DFT results

Compound	Space group	Theory	Formation energy [eV per atom]
CmS2Br2	C2/m, No. 12	r²SCAN+rVV10	-1.4